first transition state in the aqueous oxidation of the Si-Si bond of Si(SiH3)(PH2)(OH)-SiH3 (a cluster model of silicon with phosphorus) by H2O2, 3 further explicit waters, etchant at 1 mol/L, multistep oxidation; at this point: Si-O forms and 2 H transfers
functional: ωB97M-V/SMD//B3LYP-D4
Si-Si Wiberg bond order (bond to the leaving group): 0.91
intrinsic atomic orbital charge on the central Si: 0.77 e
intrinsic atomic orbital charge on the leaving Si: 0.32 e
Si-O Wiberg bond order (forming bond): 0.35

first transition state in the aqueous cleavage of the Si-Si bond of Si(SiH3)2(OH)-SiH3 (a cluster model of silicon) by NH2O⁻, 3 further explicit waters, etchant at 1 mol/L, associative path; at this point: Si-O forms and H transfer
functional: ωB97M-V/SMD//B3LYP-D4
Si-Si Wiberg bond order (bond to the leaving group): 0.94
intrinsic atomic orbital charge on the central Si: 0.60 e
intrinsic atomic orbital charge on the leaving Si: 0.35 e
Si-O Wiberg bond order (forming bond): 0.18

first transition state in the aqueous cleavage of the Si-Si bond of Si(GeH3)(SiH3)(OH)-SiH3 (a cluster model of SiGe) by water, 3 further explicit waters, in pure water, direct path with no adduct; at this point: Si-O forms, Si-Si breaks and H transfer
functional: ωB97M-V/SMD//B3LYP-D4
Si-Si Wiberg bond order (bond to the leaving group): 0.10
intrinsic atomic orbital charge on the central Si: 1.05 e
intrinsic atomic orbital charge on the leaving Si: -0.28 e
Si-O Wiberg bond order (forming bond): 0.70

second transition state in the aqueous oxidation of the Si-Si bond of SiF-Si across the dimer of a nine-atom cage cut from Si(100) and capped with H (a cluster model of silicon) by peracetic acid, 3 further explicit waters, etchant at 1 mol/L, multistep oxidation; at this point: Si-O forms, Si-Si breaks, O-O breaks and 2 H transfers
functional: ωB97M-V/SMD//B3LYP-D4
Si-Si Wiberg bond order (bond to the leaving group): 0.76
intrinsic atomic orbital charge on the central Si: 0.79 e
intrinsic atomic orbital charge on the leaving Si: -0.03 e

the transition state in the aqueous cleavage of the Si-Si bond of SiH(GeH3)2-SiH3 (a cluster model of SiGe) by HF, 3 further explicit waters, etchant at 1 mol/L, direct path with no adduct; at this point: Si-F forms, Si-Si breaks and 3 H transfers
functional: ωB97M-V/SMD//B3LYP-D4
Si-Si Wiberg bond order (bond to the leaving group): 0.10
intrinsic atomic orbital charge on the central Si: 0.76 e
intrinsic atomic orbital charge on the leaving Si: -0.16 e
Si-F Wiberg bond order (forming bond): 0.56

first intermediate in the aqueous cleavage of the Si-Si bond of Si(SiH3)(OH)F-SiH3 (a cluster model of silicon) by HF, 3 further explicit waters, etchant at 1 mol/L, associative path; at this point: adduct
functional: ωB97M-V/SMD//B3LYP-D4
Si-Si Wiberg bond order (bond to the leaving group): 0.91
intrinsic atomic orbital charge on the central Si: 1.18 e
intrinsic atomic orbital charge on the leaving Si: 0.30 e

the transition state in the aqueous cleavage of the Si-Si bond of SiH(SiH3)2-SiH3 (a cluster model of silicon) by H3PO4, 3 further explicit waters, etchant at 1 mol/L, direct path with no adduct; at this point: Si-O forms, Si-Si breaks and 2 H transfers
functional: ωB97M-V/SMD//B3LYP-D4
Si-Si Wiberg bond order (bond to the leaving group): 0.12
intrinsic atomic orbital charge on the central Si: 0.57 e
intrinsic atomic orbital charge on the leaving Si: -0.16 e
Si-O Wiberg bond order (forming bond): 0.59

first transition state in the aqueous oxidation of the Si-Si bond of Si(SiH3)2(OH)-SiH3 (a cluster model of silicon) by H2O2, 1 further explicit water, etchant at 1 mol/L, multistep oxidation; at this point: Si-O forms and 2 H transfers
functional: ωB97M-V/SMD//B3LYP-D4
Si-Si Wiberg bond order (bond to the leaving group): 0.91
intrinsic atomic orbital charge on the central Si: 0.69 e
intrinsic atomic orbital charge on the leaving Si: 0.32 e
Si-O Wiberg bond order (forming bond): 0.41

the second intermediate in the aqueous cleavage of the Si-Si bond of SiH2(SiH3)-SiH3 (a cluster model of silicon) by NH2O⁻, 3 further explicit waters, etchant at 1 mol/L, associative path; at this point: with the bond broken and a new group on the center
functional: ωB97M-V/SMD//B3LYP-D4
Si-Si Wiberg bond order (bond to the leaving group): 0.04
intrinsic atomic orbital charge on the central Si: 0.81 e
intrinsic atomic orbital charge on the leaving Si: -0.28 e
Si-O Wiberg bond order (new bond): 0.67

first transition state in the aqueous oxidation of the Si-Si bond of SiH-Si at a corner of a ten-atom cage cut from silicon and capped with H, as on a (111) face (a cluster model of silicon) by HO2⁻, 3 further explicit waters, etchant at 1 mol/L, multistep oxidation; at this point: Si-O forms
functional: ωB97M-V/SMD//B3LYP-D4
Si-Si Wiberg bond order (bond to the leaving group): 0.98
intrinsic atomic orbital charge on the central Si: 0.03 e
intrinsic atomic orbital charge on the leaving Si: 0.34 e

the second transition state in the aqueous oxidation of the Si-Si bond of SiH(OH)-SiH2 in the ring SiH(OH)(SiH2)4 (a cluster model of amorphous silicon) by HO2⁻, 3 further explicit waters, etchant at 1 mol/L, multistep oxidation; at this point: Si-O forms, Si-Si breaks, O-O breaks and H transfer
functional: ωB97M-V/SMD//B3LYP-D4
Si-Si Wiberg bond order (bond to the leaving group): 0.64
intrinsic atomic orbital charge on the central Si: 0.96 e
intrinsic atomic orbital charge on the leaving Si: 0.07 e

second transition state in the aqueous cleavage of the Si-Si bond of SiH(SiH3)2-SiH3 (a cluster model of silicon) by HF with H3O⁺, 3 further explicit waters, etchant at 1 mol/L, its parts already together, associative path; at this point: Si-Si breaks and H transfer
functional: ωB97M-V/SMD//B3LYP-D4
Si-Si Wiberg bond order (bond to the leaving group): 0.14
intrinsic atomic orbital charge on the central Si: 0.67 e
intrinsic atomic orbital charge on the leaving Si: -0.12 e

intermediate in the aqueous oxidation of the Si-Si bond of SiH2(OH)-SiH2PH2 (a cluster model of phosphorus-doped silicon) by peracetic acid, 3 further explicit waters, etchant at 1 mol/L, multistep oxidation; at this point: adduct
functional: ωB97M-V/SMD//B3LYP-D4
Si-Si Wiberg bond order (bond to the leaving group): 0.86
intrinsic atomic orbital charge on the central Si: 0.93 e
intrinsic atomic orbital charge on the leaving Si: 0.30 e

the first transition state in the aqueous cleavage of the Si-Si bond of SiH2(OH)-SiH3 (a cluster model of silicon) by F⁻, 3 further explicit waters, etchant at 1 mol/L, associative path; at this point: Si-F forms
functional: ωB97M-V/SMD//B3LYP-D4
Si-Si Wiberg bond order (bond to the leaving group): 0.95
intrinsic atomic orbital charge on the central Si: 0.89 e
intrinsic atomic orbital charge on the leaving Si: 0.34 e
Si-F Wiberg bond order (forming bond): 0.16

first transition state in the aqueous oxidation of the Si-Si bond of Si(SiH3)(OH)F-SiH3 (a cluster model of silicon) by peracetic acid, 3 further explicit waters, etchant at 1 mol/L, multistep oxidation; at this point: Si-O forms and H transfer
functional: ωB97M-V/SMD//B3LYP-D4
Si-Si Wiberg bond order (bond to the leaving group): 0.93
intrinsic atomic orbital charge on the central Si: 1.10 e
intrinsic atomic orbital charge on the leaving Si: 0.33 e
Si-O Wiberg bond order (forming bond): 0.26

first transition state in the aqueous cleavage of the Si-Si bond of Si(SiH3)(OH)F-SiH3 (a cluster model of silicon) by F⁻, 3 further explicit waters, etchant at 1 mol/L, associative path; at this point: Si-F forms
functional: ωB97M-V/SMD//B3LYP-D4
Si-Si Wiberg bond order (bond to the leaving group): 0.92
intrinsic atomic orbital charge on the central Si: 1.15 e
intrinsic atomic orbital charge on the leaving Si: 0.32 e
Si-F Wiberg bond order (forming bond): 0.20

intermediate in the aqueous oxidation of the Si-Si bond of Si(SiH3)2(OH)-SiH3 (a cluster model of silicon) by HO2⁻, 4 further explicit waters, etchant at 1 mol/L, multistep oxidation; at this point: adduct
functional: ωB97M-V/SMD//B3LYP-D4
Si-Si Wiberg bond order (bond to the leaving group): 0.88
intrinsic atomic orbital charge on the central Si: 0.76 e
intrinsic atomic orbital charge on the leaving Si: 0.28 e

first intermediate in the aqueous cleavage of the Si-Si bond of Si(OSiH3)(SiH3)2-SiH3 (a cluster model of silicon under its native oxide) by OH⁻, 3 further explicit waters, etchant at 1 mol/L, associative path; at this point: adduct
functional: ωB97M-V/SMD//B3LYP-D4
Si-Si Wiberg bond order (bond to the leaving group): 0.95
intrinsic atomic orbital charge on the central Si: 0.57 e
intrinsic atomic orbital charge on the leaving Si: 0.36 e

the first transition state in the aqueous oxidation of the Si-Si bond of SiH(SiH3)F-SiH3 (a cluster model of silicon) by H2O2, 3 further explicit waters, etchant at 1 mol/L, multistep oxidation; at this point: Si-O forms and H transfer
functional: ωB97M-V/SMD//B3LYP-D4
Si-Si Wiberg bond order (bond to the leaving group): 0.96
intrinsic atomic orbital charge on the central Si: 0.74 e
intrinsic atomic orbital charge on the leaving Si: 0.35 e
Si-O Wiberg bond order (forming bond): 0.36

first transition state in the aqueous cleavage of the Si-Si bond of Si(OH)3-SiH2BH3⁻ (a cluster model of boron-doped silicon) by HF, 3 further explicit waters, etchant at 1 mol/L, associative path; at this point: Si-F forms
functional: ωB97M-V/SMD//B3LYP-D4
Si-Si Wiberg bond order (bond to the leaving group): 0.91
intrinsic atomic orbital charge on the central Si: 1.50 e
intrinsic atomic orbital charge on the leaving Si: 0.27 e
Si-F Wiberg bond order (forming bond): 0.16

first intermediate in the aqueous cleavage of the Si-Si bond of Si(SiH3)(CH3)(OH)-SiH3 (a cluster model of silicon with carbon) by HF2⁻, 3 further explicit waters, etchant at 1 mol/L, associative path; at this point: adduct
functional: ωB97M-V/SMD//B3LYP-D4
Si-Si Wiberg bond order (bond to the leaving group): 0.94
intrinsic atomic orbital charge on the central Si: 0.95 e
intrinsic atomic orbital charge on the leaving Si: 0.33 e
Si-F Wiberg bond order (new bond): 0.39

the intermediate in the aqueous oxidation of the Si-Si bond of SiH2(SiH3)-SiH3 (a cluster model of silicon) by ClO⁻, 3 further explicit waters, etchant at 1 mol/L, multistep oxidation; at this point: adduct
functional: ωB97M-V/SMD//B3LYP-D4
Si-Si Wiberg bond order (bond to the leaving group): 0.98
intrinsic atomic orbital charge on the central Si: 0.36 e
intrinsic atomic orbital charge on the leaving Si: 0.35 e
Si-O Wiberg bond order (new bond): 0.29

second transition state in the aqueous oxidation of the Si-Si bond of SiH(OSiH3)(SiH3)-SiH3 (a cluster model of silicon's native oxide) by peracetic acid, 3 further explicit waters, etchant at 1 mol/L, multistep oxidation; at this point: Si-O forms, Si-Si breaks and O-O breaks
functional: ωB97M-V/SMD//B3LYP-D4
Si-Si Wiberg bond order (bond to the leaving group): 0.78
intrinsic atomic orbital charge on the central Si: 0.84 e
intrinsic atomic orbital charge on the leaving Si: 0.35 e

the first intermediate in the aqueous cleavage of the Si-Si bond of SiH(OSiH3)2-SiH3 (a cluster model of silicon's native oxide) by HF2⁻, 3 further explicit waters, etchant at 1 mol/L, associative path; at this point: adduct
functional: ωB97M-V/SMD//B3LYP-D4
Si-Si Wiberg bond order (bond to the leaving group): 0.90
intrinsic atomic orbital charge on the central Si: 1.25 e
intrinsic atomic orbital charge on the leaving Si: 0.28 e
Si-F Wiberg bond order (new bond): 0.36